First-principles data

Q: What does harmonic transition-state theory on RPBE//rev-vdW-DF2 give for *CH2CC → *CHCC + *H over Mo(110)?
A: The log10 of the rate constant of the forward reaction in s⁻¹ at 200 °C is 6.4, the log10 of the rate constant of the forward reaction in s⁻¹ at 300 °C is 7.5, the log10 of the rate constant of the forward reaction in s⁻¹ at 400 °C is 8.3 and the 300 °C reverse rate constant per site at unit coverages, log10(k/s⁻¹) is 4.7.